Calculated properties

compound  case  method  remark  result
aqueous oxidation of the Si-Si bond of SiH2(OH)-Si(GeH3)3 (a cluster model of SiGe) by peracetic acid  3 further explicit waters, etchant at 1 mol/L, multistep oxidation  r²SCAN-D4/SMD//B3LYP-D4  this method missed its lab check; in ωB97M-V/SMD it lies below a neighboring minimum, so is no barrier from that side  relative Gibbs free energy of TS1 (Si-O bond forming and 2 H transfers, 25 °C, separated reactants set to zero) 53.7 kJ/mol
α-quartz SiO₂(0001) with 9.7 Q2 silanols (OH groups) per nm²  etch step (*O)2SiF(OH) + H2O(g) → (*O)SiF(OH)2 + *OH (H2O breaking the Si-O back bond), 1.44 nm² cell  transition-state theory on ωB97M-V//r²SCAN+rVV10 with a CCSD(T) cluster correction  r2SCAN+rVV10 missed its lab check on barriers; a higher saddle may lie on the way  log10 of the rate in s⁻¹ at which a free site reacts over the barrier with the gas at 1 Torr, 25 °C -18.5; log10 of the rate in s⁻¹ at which a free site reacts over the barrier with the gas at 1 Torr, 250 °C -9.8; log10 of the rate in s⁻¹ at which a free site reacts over the barrier with the gas at 1 Torr, 600 °C -5.0; log10 of the kinetic constant in s⁻¹ for the adsorbed molecule passing over the barrier at 25 °C -15.9; log10 of the kinetic constant in s⁻¹ for the adsorbed molecule passing over the barrier at 250 °C -4.0; log10 of the kinetic constant in s⁻¹ for the adsorbed molecule passing over the barrier at 600 °C 2.3
a single Mo adatom at a close-packed step, with Si in every second site of its edge, of Mo(110)  -  transition-state theory on PBEsol with r²SCAN+rVV10's prefactor  the same calculation in r2SCAN+rVV10 missed its lab check on barriers; the adatom is metastable, as it's lower once it enters or rearranges the surface; the added element's arrangement is assumed  intralayer hop rate per path on the terrace, 25 °C 68 s⁻¹; intralayer hop rate per path on the terrace, 100 °C 8600 s⁻¹; intralayer hop rate per path on the terrace, 250 °C 2.1e+06 s⁻¹; intralayer hop rate per path on the terrace, 400 °C 4.6e+07 s⁻¹
amorphous In-Ga oxide (In:Ga = 1:5)  Ga atom (bonded to 5 O; 2.83 Å from the defect) at interstitial H (charge -1; as a hydroxyl; nearest metals Ga at 2.6 Å, Ga at 2.6 Å, Ga at 2.7 Å, Ga at 2.8 Å and Ga at 2.8 Å)  LAK on r²SCAN geometries  such values missed their lab check; a learned potential made the glass; metals trap two of the electrons, and in HSE06 such forms are almost never as stable as charge +1; includes a lasting rearrangement of the glass  ⁷¹Ga quadrupole coupling constant (C_Q) 9.8 MHz